Simulation summary

When the gas-phase reaction Ti(C5Me5)(OMe)3 + H2O → Ti(C5Me5)(OH)(OMe)2 + MeOH is calculated with transition-state theory on r2SCAN-D4//PBE0-D3(BJ) (remark: not checked against measurements; the saddle lies below the separated products; the barrier from the reactants' complex may be much higher), the log10 of the reaction frequency per molecule (s⁻¹) in 100 Pa of co-reactant at 200 °C is 0.2, the log10 of the reaction frequency per molecule (s⁻¹) in 100 Pa of co-reactant at 300 °C is 0.5 and the log10 of the reaction frequency per molecule (s⁻¹) in 100 Pa of co-reactant at 400 °C is 0.7. We ran HSE06 on r2SCAN geometries on an In atom (bonded to 5 O and 1 H; to 5 O without the defect; 2.17 Å from the defect) at an O vacancy holding two H (charge 0; as two H on metals; the missing O was bonded to 2 In, 1 Ga and 1 Zn; nearest metals In at 1.8 Å, Ga at 2.1 Å, Zn at 2.4 Å, In at 2.4 Å and In at 3.4 Å) in amorphous In-Ga-Zn-O (In:Ga:Zn = 2:3:1) (remark: such values missed their lab check, which had only other elements; a learned potential made the glass; the sign means little, as η is near 1) and found that its nuclear quadrupole interaction constant C_Q(¹¹⁵In) is -188 MHz. We ran DD-PBE0 on HSE06 geometries on a N-on-Al antisite defect (N_Al) in 2H-AlN (charge -1, spin 1/2, about Cs symmetry, nucleus: Al with 4 N at 1.87 to 1.95 Å, 2.33 Å from the atom with the most spin, mean of 2 alike) and found that its ²⁷Al nuclear quadrupole coupling constant (NQCC) is 5.07 MHz and its ∫(ρ↑ − ρ↓) dV over the atom's Voronoi cell is 0.016 electrons. We ran r2SCAN+rVV10 on a slab model of the tetragonal Hf₀.₅Zr₀.₅O₂ (110) surface (P42/nmc, free-standing, 6 cation layers) (indexed on a 3.6 × 3.6 × 5.2 Å cell, Hf and Zr in alternate planes, with 1 × (O replaced by 2 Cl) on each face per 26 Å² cell) (remark: not checked against measurements; the film left that phase as it relaxed, and what it became depends on the search) and found that its mean Bader charge of the cations in cation layer 1, counted inward from the surface and averaged over the two faces is 2.57 e, its mean Bader charge of the cations in cation layer 2, counted inward from the surface and averaged over the two faces is 2.67 e and its mean Bader charge of the cations in cation layer 3, counted inward from the surface and averaged over the two faces is 2.67 e. We ran r2SCAN+rVV10 on one CO molecule in amorphous-phase SiO₂ (remark: not checked against measurements; a learned potential made the glass) and found that its overall permeation barrier along the optimal minimum-energy path (MEP) through the glass, referenced to the isolated gas species (5-cell median) is 0.69 eV, its E_top − E_gas for permeation, ZPE included (highest point of the easiest path through the glass above the free-gas level, 5-cell median) is 0.74 eV, its median migration energy E_m of 5 model cells (deepest site to the peak of the lowest-barrier path across the glass) is 0.99 eV and its ZPE-corrected E_a for diffusion (energy maximum on the lowest-barrier route through the amorphous solid, relative to the deepest site, median of 5 cells) is 1.02 eV. When cubic Co1 Si2 (space group Fm3̄m, No. 225) (fluorite-type structure, under a constant hydrostatic tension of 2 GPa, in tension along [100], other stresses relaxed, stress and strain counted from the hydrostatic state) is calculated with DFT-PBEsol, the σ_true at 1% tensile strain is 1.32 GPa, the σ_true at 2.5% tensile strain is 3.09 GPa, the σ_true at 5% tensile strain is 5.77 GPa, the σ_true at 7.5% tensile strain is 8.29 GPa, the σ_true at 10% tensile strain is 10.7 GPa and the σ_true at 12.5% tensile strain is 12.9 GPa. We ran ωB97X-D3(BJ) on gaseous GaMe2 (name: dimethylgallium) and found that its zero point energy (ZPE) is 1.914 eV. When the reaction Ru(chd)(CO)3* → Ru(cyclo[CH2CHCHCHCHCH])(CO)3* + H* on Ru(0001) precovered with 7.5 H per nm² (1.59 nm² cell, chd: 1,3-cyclohexadiene) is calculated with r2SCAN+rVV10//rev-vdW-DF2 (remark: the same calculation in rev-vdW-DF2 missed its lab check on clean surfaces' barriers), the activation barrier relative to the adsorbed reactant is 0.63 eV, the apparent activation barrier, referenced to the gas-phase reactant is -3.52 eV and the E_TS(covered) − E_TS(clean), both relative to the gas phase is 0.35 eV. When the reaction Al(C2H5)Br2* → AlBr2* + C2H5* on Al-terminated γ-TiAl(110) is calculated with harmonic transition-state theory on r2SCAN+rVV10//rev-vdW-DF2 (remark: the same calculation in rev-vdW-DF2 missed its lab check on barriers; the slab's lower magnetic state isn't used), the log10(k_1/s⁻¹), forward step, T = 200 °C is 9.3, the log10(k_1/s⁻¹), forward step, T = 300 °C is 9.8, the log10(k_1/s⁻¹), forward step, T = 400 °C is 10.2, the base-10 logarithm of the per-site reverse rate constant in s⁻¹ at 300 °C and unit coverages is 11.6 and the log10 of the fraction of gas-phase collisions with the surface that lead to reaction at 300 °C is 0.0. We ran DFT-r2SCAN on a Zn atom (bonded to 4 O; 2.74 Å from the defect) at an O vacancy (charge +2; the missing O was bonded to 1 Ga and 2 Zn; nearest metals Zn at 2.3 Å, Zn at 2.6 Å, Zn at 2.7 Å, Zn at 2.7 Å and Ga at 3.1 Å) in a-GaZnO (Ga:Zn = 1:5) (remark: such values missed their lab check; a learned potential made the glass; includes a lasting rearrangement of the glass) and found that its zinc-67 quadrupolar coupling C_Q is 16.1 MHz and its EFG asymmetry parameter η is 0.85. When an O atom (bonded to 2 In, 1 Ga and 1 Zn; 3.91 Å from the defect) at interstitial H (charge +1; as a hydroxyl; nearest metals In at 2.5 Å, In at 2.7 Å, Ga at 2.7 Å, In at 2.8 Å and In at 2.9 Å) in amorphous In-Ga-Zn-O (In:Ga:Zn = 10:1:1) is calculated with HSE06 on r2SCAN geometries (remark: such values missed their lab check; a learned potential made the glass; includes a lasting rearrangement of the glass), the electric quadrupole coupling constant C_Q of the O-17 nucleus is 2.13 MHz. When the gas-phase dissociation CuCp(PF3) → CuCp + PF3 is calculated with ωB97M-V//ωB97X-D3(BJ) (remark: not checked against measurements), the bond cleavage energy at 0 K is 1.72 eV. We ran harmonic transition-state theory on RPBE//rev-vdW-DF2 on the reaction Rh(Me-amd)(CO)2* → Rh(CH3NC(CH3)NCH2)(CO)2* + H* on Al/Rh-terminated RhAl(110) (Me-amd: N,N'-dimethylacetamidinate) and found that its log10(k_1/s⁻¹), forward step, T = 200 °C is 7.3, its log10(k_1/s⁻¹), forward step, T = 300 °C is 8.5, its log10(k_1/s⁻¹), forward step, T = 400 °C is 9.4, its base-10 logarithm of the per-site reverse rate constant in s⁻¹ at 300 °C and unit coverages is 7.6 and its log10 of the fraction of gas-phase collisions with the surface that lead to reaction at 300 °C is -3.2. We ran PBE0-D3(BJ)//ωB97X-D3(BJ) on gaseous GaCl2(NEt2) (name: dichloro(diethylamido)gallium) and found that its IP_vert is 8.42 eV. We ran DFT-HSE06 on an O vacancy near the interface of a SiO₂ layer on top of Si₃N₄ (1.5 Å into the amorphous SiO2 from interface 1, at a site bonded to 2 Si) (remark: one site in one model; one charge is only metastable; includes a wider rearrangement of the stack; the carrier is trapped on other atoms nearby; this method missed its lab check) and found that its (+1/0) charge transition level above the a-Si₃N₄ VBM is -1.01 eV, its energy from the +1/0 transition level up to the amorphous Si₃N₄ CBM is 5.45 eV, its (+1/0) charge transition level above the a-SiO₂ VBM is 1.40 eV and its energy from the +1/0 transition level up to the amorphous SiO₂ CBM is 6.07 eV. We ran DFT-r2SCAN on WSi2 (space group I4/mmm) (C11b structure, in shear on (110) along [1-11], other stresses relaxed) and found that its smallest tungsten–silicon separation at maximum stress between atoms that were neighbours at zero strain is 2.53 Å, its max. W-Si interatomic distance at max. stress (zero-strain neighbor list) is 2.95 Å, its minimum Si–Si distance at maximum stress among atoms that are neighbors in the unstrained crystal is 2.54 Å and its length of the longest original Si–Si bond at the stress maximum is 2.96 Å. When monoclinic (P21/c) Hf0.5Zr0.5O2 with Ca on 3.12% of the cation sites and compensating vacancies on 1.56% of the O sites (clamped to the polar phase's (001) plane at -1% biaxial strain, in its own lowest orientation, one quasi-random Zr16Hf15CaO63 cell) is calculated with r2SCAN+rVV10, the effective coordination number (ECN) of O is 3.4 and the mean bond length around O is 2.124 Å. We ran DD-r2SCAN on a Ca substitutional on Ga (Ca_Ga) in alpha-GaN (net spin 1 μB at charge 0 and 0 μB at charge -1) (remark: from an extrapolated curve; such barriers missed their lab check, and real ones can be far lower) and found that its nonradiative electron capture barrier in the Marcus approximation, charge state 0 before capture is 2.13 eV, its height of the crossing point above the initial-state minimum in the configuration coordinate diagram, hole capture at q = -1 is 0.02 eV and its ΔE_b for h⁺ capture (Marcus), initial charge state -1 is 0.01 eV. We ran one-shot HSE06 on r2SCAN+rVV10 orbitals and geometries on an unsupported (011) nanosheet comprising 3 cationic layers of antipolar Pbca-ZrO₂ (indexed on a 10.1 × 5.3 × 5.1 Å cell, bare) (remark: not checked against measurements; the film left that phase as it relaxed, and what it became depends on the search; the k-mesh can miss a band edge) and found that its two-surface average ionization energy (IE) is 7.92 eV, its depth of the conduction band minimum below the vacuum level, averaged over both faces is 2.41 eV and its calculated E_gap (counting any surface states) is 5.5 eV. We ran scalar-relativistic r2SCAN on a pair of neutral Be and Al atoms in vacuum (lowest electronic state found, head-on collision, by centre-of-mass energy) (remark: not checked against measurements) and found that its distance of closest approach at 1 eV is 1.710 Å, its distance of closest approach at 3 eV is 1.533 Å, its distance of closest approach at 10 eV is 1.244 Å, its distance of closest approach at 30 eV is 0.905 Å, its distance of closest approach at 100 eV is 0.614 Å and its distance of closest approach at 300 eV is 0.415 Å. We ran ωB97M-V//ωB97X-D3(BJ) on gaseous AlCp (name: (cyclopentadienyl)aluminium) (remark: not checked against measurements) and found that its IP_vert is 8.07 eV and its IE_ad is 7.69 eV. We ran r2SCAN on r2SCAN+rVV10 geometries on one H2O molecule in amorphous Ga2O3 (at one cell's lowest site, centred 1.92 Å from the nearest atom of the undisturbed glass, closest contact H to O 1.38 Å) (remark: not checked against measurements; a learned potential made the glass; for the intact gas, which may also react with the glass) and found that its E(host + dissolved gas) − E(host) − E(free gas) is -0.72 eV. We ran PBEsol on rescaled r2SCAN geometries on a suspended (111)-oriented film, 0.44 nm in thickness, of cubic Ir (space group Fm3̄m, No. 225) (2 atomic layers) (remark: not checked against measurements) and found that its formation energy per atom relative to the parent bulk crystal at 0 K is 1.076 eV atom⁻¹ and its excess energy per unit nominal surface area at 0 K is 2.71 J/m2. When the formation of GeH(OH)₃ and SiH₄ from H₂O and GeH(OH)₂(SiH₃) in aqueous solution (undissociated molecules at 1 mol/L in pure water, no explicit solvent) is calculated with ωB97M-V/SMD//B3LYP-D4 (remark: checked against only a few measurements), the reaction Gibbs energy Δ_rG at 25 °C is -41.2 kJ/mol and the reaction electronic energy is -25.4 kJ/mol.